| crystal | space group | system | theory | result |
|---|---|---|---|---|
| AlB3O3N(BO3) | P-6 | - | HSE06 | theoretical band gap 6.96 eV |
| BaAl₃ | Cmcm | - | r2SCAN | mass per unit volume 3.45 g/cm³; atomisation energy per atom 3.46 eV/atom; N(EF) 0.395 per eV per atom |
| Na₂FeO₃ | Cmc2₁ | - | r2SCAN | theoretical band gap 0.83 eV |
| hexagonal ZrO | P-62m | - | HSE06 | theoretical band gap 0.00 eV |
| TaSeS | P6₃mc | - | rev-vdW-DF2 | E_form -0.97 eV/atom |
| ZnMnS₂ | P3m1 | - | r2SCAN | E_form -1.04 eV/atom |
| KCuCr₂S₄ | C2 | transition: Curie | r2SCAN fit to orders, Monte Carlo | Curie temperature TC by total-energy mapping 74 K |
| BaZrSi3O9 | P-6c2 | - | HSE06 | theoretical minimum direct band gap 6.58 eV |